Simulation summary

Al7Zn8GeSiP7S8 (R3m, no. 160) / r2SCANh / net magnetization 0.0 μ_B/atom
Mg23Ca6 (Fm-3m, no. 225) / r2SCAN meta-GGA / enthalpy of formation -0.1 eV/atom
Ag2CrGe8Te11 (P1) / r2SCAN meta-GGA / maximum local magnetic moment 3.31 Bohr magnetons / μ_0M 0.05 T / magnitude of the spin polarization at the Fermi level 12 % / energy of the lowest non-ferromagnetic order relative to the ferromagnetic state 12 meV per magnetic atom
MoW12Ta3N24 (P-31m, no. 162) / r2SCAN meta-GGA / net magnetization 0.0 μ_B/atom